monoclinic ordered Mg$_{0.375}$Cd$_{0.5}$Hg$_{0.125}$S (Pm, monoclinic), at the lattice parameters of Mg$_{3}$Cd$_{4}$HgSe$_{8}$; LDA; mean nearest-neighbor separation: 2.572 Å; mean bond length between the S site and its 4 nearest neighbours: 2.589 Å
hexagonal SnReSe$_{4}$ (P$\bar{6}$m2, hexagonal), shear strain of +2.4% between the [11$\bar{2}$0] and [1$\bar{1}$00] directions; rev-vdW-DF2; mean nearest-neighbor separation: 2.643 Å; shortest center-to-vertex distance in the Re coordination polyhedron: 2.559 Å; maximum first-shell bond length around rhenium: 2.574 Å
rhombohedral ordered Sc$_{0.8}$Al$_{0.2}$N (R$\bar{3}$m, rhombohedral), shear strain of +2.4% between the [11$\bar{2}$0] and [1$\bar{1}$00] directions; PBE; mean nearest-neighbor separation: 2.191 Å; shortest center-to-vertex distance in the N coordination polyhedron: 2.104 Å; maximum first-shell bond length around nitrogen: 2.253 Å
SiO2 (Cc), +3.6% shear strain between [100] and [010]; PBEsol; mean nearest-neighbor separation: 1.616 Å; shortest center-to-vertex distance in the O coordination polyhedron: 1.611 Å; maximum first-shell bond length around oxygen: 1.624 Å
ZrSiO4 (Imm2), +2.4% shear strain between [100] and [001]; PBE; mean nearest-neighbor separation: 1.713 Å; shortest center-to-vertex distance in the Si coordination polyhedron: 1.628 Å; maximum first-shell bond length around silicon: 1.636 Å
cubic LaB$_{6}$ (lanthanum hexaboride) (Pm$\bar{3}$m, cubic), at the lattice parameters of CaB$_{6}$; PBEsol; mean nearest-neighbor separation: 1.846 Å; mean bond length between the La site and its 24 nearest neighbours: 3.034 Å
tetragonal ThPd$_{2}$Si$_{2}$ (I4/mmm, tetragonal), +2.4% (001) biaxial strain, out-of-plane dimension fixed; r²SCAN; mean nearest-neighbor separation: 2.629 Å; shortest center-to-vertex distance in the Si coordination polyhedron: 2.410 Å; maximum first-shell bond length around silicon: 2.521 Å
hexagonal ordered ScGa$_{0.5}$Al$_{0.5}$O$_{3}$ (P$\bar{6}$m2, hexagonal), -3.6% (0001) biaxial strain, out-of-plane dimension fixed; PBEsol; mean nearest-neighbor separation: 1.897 Å; shortest center-to-vertex distance in the O coordination polyhedron: 1.811 Å; maximum first-shell bond length around oxygen: 2.074 Å